Computed values

Crystal & Functional & Remark & Result \\
\hline
rhodium(001)/hafnium oxide (101) (tetragonal zirconia type) & r²SCAN+rVV10 & this method failed a lab check: a work of adhesion's change between two substrates & work of separation 1.64 J/m^2; work of adhesion Wad (at most 2γ_metal) 1.64 J/m^2; wetting angle θ 118 degrees \\
tungsten(110)/rock salt-structured magnesium oxide (110) & r²SCAN+rVV10 & this method failed a lab check: a work of adhesion's change between two substrates & work of separation 2.06 J/m^2; work of adhesion Wad (at most 2γ_metal) 2.06 J/m^2; wetting angle θ 118 degrees \\
Pm3̄m barium zirconate (100) on top of P6₃/mmc lanthanum fluoride selenide (101̄0) & r²SCAN+rVV10 & - & work of separation 0.94 J/m^2; shortest interatomic distance across the interface 2.39 Å; interfacial dipole -1.43 eV \\
Pm3̄m VIr₃(110) on top of Fd3̄m lanthanum hafnate (110) & r²SCAN+rVV10 & this method failed a lab check: work of separation & work of separation 1.59 J/m^2 \\
Pm3̄m LaPd₃(110) on top of Pm3̄n niobium-tin(110) & r²SCAN+rVV10 & - & work of separation 3.98 J/m^2; shortest interatomic distance across the interface 2.58 Å; CPD 0.44 eV \\
Fm3̄m scandium monosulfide (100) on top of Pm3̄n tungsten(100) & r²SCAN+rVV10 & - & work of separation 3.14 J/m^2; shortest interatomic distance across the interface 2.49 Å; CPD -2.24 eV \\
Cmcm CaAg(010) on top of Cmcm hafnium digermanide (001) & r²SCAN+rVV10 & - & work of separation 1.45 J/m^2; shortest interatomic distance across the interface 2.73 Å; CPD -1.57 eV \\
Fm3̄m hafnium nitride (100) on top of P6₃/mmc carbon(0001) & r²SCAN+rVV10 & - & work of separation 1.04 J/m^2; shortest interatomic distance across the interface 2.60 Å; CPD -1.75 eV \\